Calculated properties

Nb in No. 229, cadmium on a niobium site at a coherent twin boundary (CTB) on (112), laterally displaced from the ideal structure; RPBE on r²SCAN geometries (remark: not checked against measurements; the reference site may not be converged); ΔE_seg (site adjacent to the fault plane, nearest position, negative = segregation favored) -0.061 eV
Cl atom transfer from adsorbed AlHCl to the Al-terminated θ-CuAl2(001) surface, leaving AlH*; r²SCAN+rVV10//rev-vdW-DF2 (remark: the same calculation in rev-vdW-DF2 missed its lab check); energy barrier for the surface reaction from the adsorbed initial state 0.53 eV
the Σ39 (752)[-111] symmetric tilt grain boundary in CsCl-type RuAl; PBEsol + Landauer transport (remark: the same calculation in r2SCAN missed its lab check on pure metals' clean boundaries); RA 0.938 fΩ m²; electron reflection coefficient R (mean) 56.2 %; area-normalised Landauer conductance, G/A 0.5991 ×10¹⁵ S/m²
single Mg adatom on the Cu(100) surface; r²SCAN+rVV10 (remark: this method missed its lab check on barriers); Ed (hopping, easiest direction) 0.281 eV